DFT results

Crystal  System  Theory  Remark  Result
amorphous InGaZnO4 of low density (5.53 g/cm³)  Zn atom (bonded to 4 O; 3.11 Å from the defect) at an O vacancy (charge 0; the missing O was bonded to 1 In, 1 Ga and 1 Zn; nearest metals Ga at 1.6 Å, In at 1.8 Å, Zn at 1.9 Å, Zn at 3.1 Å and Zn at 3.1 Å)  r2SCAN  such values missed their lab check; a learned potential made the glass; includes a lasting rearrangement of the glass  electric quadrupole interaction constant C_Q(⁶⁷Zn) -17.1 MHz; quadrupole asymmetry parameter η 0.21
hydroxylated low-quartz SiO2(0001) with 9.7 × 10^14 cm⁻² geminal silanols, after adsorbing 1.4 × 10^14 cm⁻² HCl  simulation cell with a 1.44 nm² cross-section parallel to the surface  r²SCAN+rVV10  from a provisional projection  ICOHP(Cl-H), mean for added Cl bonded to 1 H -7.38 eV; mean ICOBI per Cl–H bond, added Cl with 1 H neighbours 0.79